DFT results

Crystal & Space group & System & Theory & Remark & Result \\
\hline
triclinic Ni11 O32 V8 & P1̄ & - & r²SCAN+U & - & crystal density 4.71 g/cc; energy above the lowest-energy combination of other phases 39 meV/atom; density of states at the Fermi energy 0.21 per eV per atom \\
orthorhombic As2 Na1 Nb1 Si10 Ti4 Zr1 & Pmm2 & - & r2SCAN & - & magnetization M 0.00 Bohr magnetons per atom \\
(100) tetragonal Fe4 Ge2 Sc1 Ti1 surface & P4/mmm & - & r2SCAN & - & surface energy per unit area 1.71 J m⁻² \\
triclinic Fe15 Gd1 In1 O48 Si15 & P1 & - & HSEsol & - & magnetization M 0.04 Bohr magnetons per atom \\
(210) orthorhombic Al1 As2 In1 surface & Pna2₁ & - & r2SCAN & - & surface energy per unit area 0.63 J m⁻² \\
CaVO2 & I41/amd & - & r²SCAN+U & - & bulk modulus 146 GPa \\
La2GeSi3 & Imm2 & - & HSE06 & - & ΔHf -0.70 eV/atom \\
Ba3O2Te & Cmcm & (010) surface & r2SCAN & on (010), next to Ba and Te & H₂ dissociation barrier starting from the gas-phase molecule at the r2SCAN level 2.11 eV; transition-state energy ETS for dissociative adsorption of H₂ (r²SCAN) 2.11 eV \\